Calculated properties

At the derived from diffusion Monte Carlo on cohesion (with LDA's fixed nodes) and from the RPA on formation and cohesion (on r²SCAN's orbitals) level, orthorhombic silicon phosphide shows an amount by which the random phase approximation underestimates the cohesive energy of 0.08 eV/atom.